DFT results

Calculations on HfZrO4 (Pc) (-2.4% biaxial strain in the (001) plane, other dimensions held) with GGA-PBEsol yield an E_strain of 20.23 meV atom⁻¹ and a mean biaxial stress (tension positive) of -12.28 GPa.
Calculations on a 2D sheet of BiSbS3 with GGA-PBEsol yield an ionization potential (IP) of 6.07 eV.